Calculated properties

formula, space group, system, theory, remark, E_f [eV]
Ca3Pt4Ga4, I-42m, "neutral Ca vacancy (site 2 of 2), 33-atom cell, from the pure elements", HSE06, doubtful: it includes the strain energy of another functional's geometry, 2.47
Fr2GeP2, Ibam, "neutral Ge interstitial, 30-atom cell, from the pure elements", GGA-PBEsol, -, 1.42
NiZnAs, P4/nmm, "neutral Ni interstitial, 24-atom cell, from the pure elements", HSE06, doubtful: it includes the strain energy of another functional's geometry, 0.37
rhombohedral Hf2MoFe3, R-3m, "neutral Mo-on-Hf antisite, 24-atom host supercell, chemical potentials taken from the elemental phases", r²SCAN, not the ground state, 1.27
tetragonal Rb2TiBrI5, I4mm, "neutral I-on-Br antisite, 36-atom host supercell, chemical potentials taken from the elemental phases", HSE06, -, 0.58
monoclinic Sc6O5, C2/m, "neutral vacancy on the O sublattice (site 2 of 3), 33-atom supercell, O-rich conditions", LDA, doubtful: it includes the strain energy of another functional's geometry, 7.18
TiIr2Co3Al2, P-4m2, "neutral Co vacancy (14-fold site), 32-atom cell, from the pure elements", GGA-PBEsol, -, 0.92
trigonal La9Co2Sn3, P-3m1, "neutral vacancy on the La sublattice (13-fold site), 28-atom host supercell, chemical potentials taken from the elemental phases", SevenNet-0 (machine-learned potential), -, 0.98
orthorhombic Rb2CoNi2S4, Fmmm, "neutral vacancy on the Co sublattice, 36-atom host supercell, chemical potentials taken from the elemental phases", SevenNet-l3i5 (machine-learned potential), -, 1.28
cubic RhCu7, Fm-3m, "neutral interstitial C, 32-atom supercell, Rh-rich conditions", r²SCAN, -, 1.64
BaSr3S4, P4/mmm, "neutral Sr vacancy (site 2 of 2), 32-atom cell, from the pure elements", r²SCAN+rVV10, -, 8.21
rhombohedral Co3Sn2, R-3m, "neutral Co-on-Sn antisite (6-fold site), 30-atom supercell, Co-rich conditions", GGA-PBEsol, -, 1.39
Rb3KZn2Ge2, Pm, "neutral Ge vacancy (site 2 of 2), 32-atom cell, from the pure elements", vdW-DF2, doubtful: it includes the strain energy of another functional's geometry, 1.84
orthorhombic ordered In0.75Al0.25N, Amm2, "neutral vacancy on the N sublattice (next to 2 Al and 2 In), 32-atom host supercell, chemical potentials taken from the elemental phases", r²SCAN, -, 2.76
trigonal Mg2CdZnSe4, P3m1, "neutral interstitial O, 32-atom host supercell, chemical potentials taken from the elemental phases", r²SCAN+rVV10, -, -0.71
monoclinic ordered MoAs0.75P0.25, Pm, "neutral native As interstitial, 32-atom host supercell, chemical potentials taken from the elemental phases", r²SCAN, -, 4.05
Cd6HgS5Se2, R3m, "neutral Cd vacancy (site 6 of 6), 42-atom cell, from the pure elements", LDA, doubtful: it includes the strain energy of another functional's geometry, 4.09
La2NbO5, I4/m, "neutral F interstitial, 32-atom cell, from the pure elements", LDA, doubtful: it includes the strain energy of another functional's geometry, -2.08
SiBiTe3, -, "neutral Si-on-Bi antisite in a sheet, 30-atom host supercell, chemical potentials taken from the elemental phases", MACE-MPA-0 (machine-learned potential), -, 1.02
orthorhombic Cu2GeTe3, Fdd2, "neutral vacancy on the Te sublattice (site 3 of 3), 24-atom host supercell, chemical potentials taken from the elemental phases", r²SCAN, -, 1.49
tetragonal WMo8, I4/mmm, "neutral W-on-Mo antisite (next to 8 Mo), 27-atom supercell, W-rich conditions", GGA-PBEsol, -, -0.02
trigonal In2Al6P5As3, P3m1, "neutral vacancy on the P sublattice (site 1 of 5), 48-atom host supercell, chemical potentials taken from the elemental phases", r²SCAN, -, 4.62
rhombohedral Sc2ZnO4, R3m, "neutral Zn-on-Sc antisite (4-fold site), 28-atom host supercell, chemical potentials taken from the elemental phases", LDA, doubtful: it includes the strain energy of another functional's geometry, 7.02
tetragonal Mg2AuAg, P4/mmm, "neutral vacancy on the Au sublattice, 32-atom host supercell, chemical potentials taken from the elemental phases", GGA-PBEsol, -, 1.35
tetragonal Co3Pd, P4/mmm, "neutral interstitial O, 32-atom supercell, Co-rich conditions", r²SCAN, -, 1.75
MgGa5, R32, "neutral Mg vacancy, 24-atom cell, Ga-rich", r²SCAN, -, 0.86
trigonal Ga2AlAs3, P3m1, "neutral Al-on-As antisite (site 5 of 6), 36-atom host supercell, chemical potentials taken from the elemental phases", LDA, doubtful: it includes the strain energy of another functional's geometry, 2.26
rhombohedral Hf4NbCN4, R3m, "neutral vacancy on the Hf sublattice (site 4 of 4), 30-atom host supercell, chemical potentials taken from the elemental phases", GGA-PBEsol, doubtful: it relaxed to a cell whose proportions differ from the given one's by over 8%, 2.46
orthorhombic Hf6Zr2CN7, Pmmm, "neutral vacancy on the Zr sublattice (next to 2 C and 4 N), 32-atom host supercell, chemical potentials taken from the elemental phases", r²SCAN, -, 3.45
monoclinic Ti3SiO8, Cm, "neutral native Ti interstitial, 36-atom host supercell, chemical potentials taken from the elemental phases", GGA-PBEsol, -, -0.38
orthorhombic ordered InP0.5Sb0.5, Ima2, "neutral vacancy on the In sublattice (next to 2 P and 2 Sb), 32-atom host supercell, chemical potentials taken from the elemental phases", r²SCAN+D4, doubtful: it includes the strain energy of another functional's geometry, 2.94
tetragonal Sr2AgZn, P4/mmm, "neutral vacancy on the Zn sublattice, 32-atom host supercell, chemical potentials taken from the elemental phases", N12, doubtful: it includes the strain energy of another functional's geometry, 0.49